1. O vacancy with added H near the interface of amorphous Al2O3 on β-Ga2O3(-201), 1.1 Å into the β-Ga2O3 from interface 1: r2SCAN (remark: one site in one model; the passivant doesn't stay bonded at the defect; its depth differs with its charge; not checked against measurements) binding energy (positive if bound) relative to interstitial H 4.3 Å into the β-Ga2O3 (Fermi level at the VBM of β-Ga2O3) 0.14 eV